At the r2SCAN+rVV10 level, SnZnRb2Se4 (I-42m) shows an effective mass of conduction electrons within the a–b plane of 0.86 m_0 and an electron effective mass along the c axis of 0.40 m_0.
At the DFT (r2SCAN) level, AlCu2BSe4 (I-4) shows an effective mass of conduction electrons within the a–b plane of 0.20 m_0 and an electron effective mass along the c axis of 0.18 m_0.
At the r2SCAN+rVV10 level, Ga2Fr2As2O (C2/m) shows a m_e*[010] of 0.12 m_0, an electron effective mass along a direction 13° from [100] of 0.47 m_0 and an electron mass 13° off the ab-plane normal of 2.7 m_0.
At the r2SCAN+rVV10 level, BaSb2Te4 (Fdd2) shows an electron effective mass along [100] of 0.44 m_0, a m_e*[010] of 0.99 m_0 and an electron effective mass along the c axis of 1.3 m_0.
According to r2SCAN+rVV10, Ba3BiN2 (Cmcm) has an electron effective mass along [100] of 0.29 m_0, a m_e*[010] of 0.88 m_0 and an electron effective mass along the c axis of 1.2 m_0.
At the r2SCAN+rVV10 level, YTl2RbCl6 (R3) shows an effective mass of conduction electrons within the a–b plane of 1.5 m_0 and an electron effective mass along the c axis of 0.77 m_0.
At the r2SCAN+U level, ThFeF6 (I4/mmm) shows an effective mass of conduction electrons within the a–b plane of 3.1 m_0 and an electron effective mass along the c axis of 3.0 m_0.
According to DFT (r2SCAN), CsLiZn2H6 (C2/c) has an electron effective mass along the c axis of 0.27 m_0, a m_e*[010] of 0.84 m_0 and a m_e* (⊥ bc) of 0.91 m_0.
At the DFT (r2SCAN) level, Cs2K4Zn2O5 (C2/m) shows an electron mass 2° off the [10−1] direction of 0.39 m_0, a m_e*[010] of 0.45 m_0 and an electron mass 3° off the [101] direction of 0.55 m_0.
According to r2SCAN+rVV10, ThNa2As2 (P-3m1) has an effective mass of conduction electrons within the a–b plane of 0.62 m_0 and an electron effective mass along the c axis of 1.1 m_0.
At the r2SCAN+rVV10 level, C8H10BaN4O8 (P-1) shows an electron mass 12° off the [1−11] direction of 1.2 m_0, an electron mass 11° off the [11−1] direction of 3.6 m_0 and an electron mass 14° off the [1−1−1] direction of 5.8 m_0.
According to DFT (r2SCAN), AgMo2SbO8 (I-4) has an effective mass of conduction electrons within the a–b plane of 1.1 m_0 and an electron effective mass along the c axis of 50 m_0.
At the DFT (r2SCAN) level, Mg6Se5S (C2/m) shows an effective mass of conduction electrons along a direction inclined 2° to the reciprocal lattice vector a* of 0.32 m_0, a m_e*[010] of 0.32 m_0 and an electron effective mass in a direction tilted 2 degrees from the c axis of 0.32 m_0.
According to DFT (r2SCAN), Li(H2SeO3)(HSeO3) (lithium trihydrogen selenite) (Pc) has an electron mass 4° off the [10−1] direction of 1.9 m_0, an effective mass of conduction electrons along a direction inclined 20° to the reciprocal lattice vector a* of 3.4 m_0 and a m_e*[010] of 3.6 m_0.
According to DFT (r2SCAN), Lu3Gd5O12 (I212121) has an electron effective mass along [100] of 0.57 m_0, a m_e*[010] of 0.58 m_0 and an electron effective mass along the c axis of 0.58 m_0.
According to DFT (r2SCAN), Ba10N5ClF4 (R-3m) has an effective mass of conduction electrons within the a–b plane of 0.61 m_0 and an electron effective mass along the c axis of 2.1 m_0.
At the r2SCAN+rVV10 level, Na2Si2Se5 (Cmcm) shows an electron effective mass along [100] of 0.51 m_0, a m_e*[010] of 0.86 m_0 and an electron effective mass along the c axis of 1.7 m_0.
At the DFT (r2SCAN) level, SnPdF6 (R-3) shows an effective mass of conduction electrons within the a–b plane of 7.2 m_0 and an electron effective mass along the c axis of 34 m_0.
At the DFT (r2SCAN) level, Rb2O2 (rubidium peroxide) (Immm) shows an electron effective mass along [100] of 0.62 m_0, an electron effective mass along the c axis of 0.64 m_0 and a m_e*[010] of 0.98 m_0.
According to r2SCAN+rVV10, RbTl2IF2 (P21/m) has a m_e*[010] of 0.59 m_0, an electron mass 17° off the [101] direction of 0.89 m_0 and an electron mass 18° off the [10−1] direction of 1.1 m_0.
According to r2SCAN+U, SnNiLa2O6 (R-3) has an effective mass of conduction electrons within the a–b plane of 2.5 m_0 and an electron effective mass along the c axis of 2.4 m_0.
At the DFT (r2SCAN) level, BaLi4N2 (I41/amd) shows an effective mass of conduction electrons within the a–b plane of 0.36 m_0 and an electron effective mass along the c axis of 0.32 m_0.
At the DFT (r2SCAN) level, KBa2LaF8 (I-4m2) shows an effective mass of conduction electrons within the a–b plane of 18 m_0 and an electron effective mass along the c axis of 43 m_0.
At the DFT (r2SCAN) level, LaF3 (lanthanum fluoride) (P63cm) shows an effective mass of conduction electrons within the a–b plane of 50 m_0.